Computed values

compound  space group  case  functional  remark  result
Ni2Cu2Al3  C2/m  (001) surface, 11.7 Å film  DFT (PBE)  -  density of electronic states g(E) within roughly 0.2 eV on either side of the Fermi level 0.418 states/eV per atom
(110) orthorhombic Ni-Cu-Zn compound NiCuZn2 surface  No. 47  10.4 Å film  r2SCAN meta-GGA  -  density of electronic states g(E) within roughly 0.2 eV on either side of the Fermi level 0.414 states/eV per atom
SnSi2  I4/mmm  (110) surface, 7.1 Å film  PW91+SOC  doubtful: the k-mesh, or the interpolation on it, may be too coarse  density of electronic states g(E) within roughly 0.2 eV on either side of the Fermi level 0.438 states/eV per atom
D023 ZrAl3  I4/mmm  (100) surface, 6.0 Å film  r2SCAN meta-GGA  -  density of electronic states g(E) within roughly 0.2 eV on either side of the Fermi level 0.602 states/eV per atom
WC-type molybdenum mononitride  -  -  r2SCAN meta-GGA  -  density of electronic states g(E) within roughly 0.2 eV on either side of the Fermi level 0.517 states/eV per atom; mean carrier speed at the Fermi energy 6.587 10⁵ m/s
monoclinic barium strontium silicide (Ba2SrSi6)  No. 12  (010) facet, 8.0 Å film  r2SCAN+D4+SOC  -  density of electronic states g(E) within roughly 0.2 eV on either side of the Fermi level 0.288 states/eV per atom
(0001) trigonal Mn-Cu compound MnCu2 surface  No. 164  18.7 Å film  DFT-LDA  doubtful  density of electronic states g(E) within roughly 0.2 eV on either side of the Fermi level 1.083 states/eV per atom
chromium dioxide  -  thin (100)-oriented layer, about 9 Å thick, with Se for the outermost O  DFT (PBEsol)  -  density of electronic states g(E) within roughly 0.2 eV on either side of the Fermi level 0.414 states/eV per atom; degree of spin polarisation around E_F 72.85 %; largest single-site spin moment (m_max) 1.876 Bohr magnetons
cubic manganese selenide  No. 225  -  RPBE  not the ground state  density of electronic states g(E) within roughly 0.2 eV on either side of the Fermi level 0.550 states/eV per atom; mean carrier speed at the Fermi energy 5.637 10⁵ m/s; degree of spin polarisation around E_F -18.84 %; largest single-site spin moment (m_max) 4.052 Bohr magnetons
Au-Ag compound Au2Ag  -  thin (0001)-oriented layer, about 14 Å thick ({111} on the underlying cubic axes)  r2SCAN meta-GGA  -  density of electronic states g(E) within roughly 0.2 eV on either side of the Fermi level 0.256 states/eV per atom
monoclinic tungsten molybdenum rhenium sulfide (WMoReS6)  No. 8  nanosheet, 2 layers  r2SCAN+D3(BJ)  -  density of electronic states g(E) within roughly 0.2 eV on either side of the Fermi level 0.423 states/eV per atom
trigonal vanadium disulfide  No. 164  -  LDA (VWN)  -  density of electronic states g(E) within roughly 0.2 eV on either side of the Fermi level 0.680 states/eV per atom; mean carrier speed at the Fermi energy 3.460 10⁵ m/s
strontium tin phosphide (SrSnP)  -  thin (100)-oriented layer, about 9 Å thick (on the ordered crystal's own axes), with Bi for the outermost Sn  DFT (PBEsol)  doubtful  density of electronic states g(E) within roughly 0.2 eV on either side of the Fermi level 0.366 states/eV per atom
(110) monoclinic NiCuSe2S2 surface  No. 10  5.8 Å film  DFT (PBEsol)  -  density of electronic states g(E) within roughly 0.2 eV on either side of the Fermi level 0.599 states/eV per atom
(11-20) rhombohedral Ru-Cu-Al compound RuCuAl4 surface  No. 166  4.1 Å film  DFT (PBEsol)  -  density of electronic states g(E) within roughly 0.2 eV on either side of the Fermi level 0.741 states/eV per atom
(010) monoclinic Pt-Ni-Cu compound PtNiCu2 surface  No. 8  7.9 Å film  DFT (PBEsol)  -  density of electronic states g(E) within roughly 0.2 eV on either side of the Fermi level 0.954 states/eV per atom; largest single-site spin moment (m_max) 0.661 Bohr magnetons
Fe5Ni  R-3m  (11-20) surface, 5.8 Å film  DFT (PBE)  -  density of electronic states g(E) within roughly 0.2 eV on either side of the Fermi level 0.997 states/eV per atom; degree of spin polarisation around E_F -48.57 %; largest single-site spin moment (m_max) 2.767 Bohr magnetons
BaZn2Sn2  P4/nmm  (100) surface, 9.5 Å film  DFT (PBEsol)  -  density of electronic states g(E) within roughly 0.2 eV on either side of the Fermi level 0.351 states/eV per atom
NiAs-type SnCu  No. 194  -  PBE+D3(BJ)  -  density of electronic states g(E) within roughly 0.2 eV on either side of the Fermi level 0.323 states/eV per atom; mean carrier speed at the Fermi energy 11.33 10⁵ m/s
tetragonal tungsten disilicide  No. 139  -  DFT-LDA  -  density of electronic states g(E) within roughly 0.2 eV on either side of the Fermi level 0.102 states/eV per atom
ScTaFeCo  P4mm  (110) surface, 8.7 Å film  r2SCAN meta-GGA  -  density of electronic states g(E) within roughly 0.2 eV on either side of the Fermi level 0.661 states/eV per atom; degree of spin polarisation around E_F -7.74 %; largest single-site spin moment (m_max) 2.016 Bohr magnetons
(10-10) hexagonal close-packed aluminum surface  -  12.3 Å film  revPBE+D3(BJ)  doubtful  density of electronic states g(E) within roughly 0.2 eV on either side of the Fermi level 0.434 states/eV per atom
hexagonal chromium niobium carbide (CrNbC2)  No. 187  -  DFT (PBEsol)  -  density of electronic states g(E) within roughly 0.2 eV on either side of the Fermi level 0.574 states/eV per atom; mean carrier speed at the Fermi energy 3.032 10⁵ m/s
Ni-Cu compound NiCu5  -  thin (010)-oriented layer, about 11 Å thick, with Ag for the outermost Cu  WC  -  density of electronic states g(E) within roughly 0.2 eV on either side of the Fermi level 0.387 states/eV per atom
rhombohedral titanium aluminum carbide (TiAlC2)  No. 166  (10-10) facet, 3.6 Å film  DFT (PBE)  -  density of electronic states g(E) within roughly 0.2 eV on either side of the Fermi level 0.421 states/eV per atom
(100) B27 titanium monosilicide surface  -  16.3 Å film  DFT (PBEsol)  -  density of electronic states g(E) within roughly 0.2 eV on either side of the Fermi level 0.520 states/eV per atom
orthorhombic NiGe  Pnma  -  DFT (PBE)  -  density of electronic states g(E) within roughly 0.2 eV on either side of the Fermi level 0.300 states/eV per atom
(0001) D019 WIr3 surface  No. 194  4.4 Å film  DFT (PBEsol)  doubtful  density of electronic states g(E) within roughly 0.2 eV on either side of the Fermi level 1.174 states/eV per atom
(111) cubic Pd-Pt compound PdPt3 surface  No. 221  11.4 Å film  LDA (VWN)  -  density of electronic states g(E) within roughly 0.2 eV on either side of the Fermi level 2.018 states/eV per atom
(010) orthorhombic Hf-In compound HfIn surface  No. 62  8.2 Å film  DFT (PBEsol)  -  density of electronic states g(E) within roughly 0.2 eV on either side of the Fermi level 1.051 states/eV per atom
Pd2Si  P-62m  (10-10) surface, 16.7 Å film  DFT-LDA  -  density of electronic states g(E) within roughly 0.2 eV on either side of the Fermi level 0.219 states/eV per atom
(110) tetragonal MoGeSi surface  No. 107  9.3 Å film  optB88-vdW  -  density of electronic states g(E) within roughly 0.2 eV on either side of the Fermi level 0.561 states/eV per atom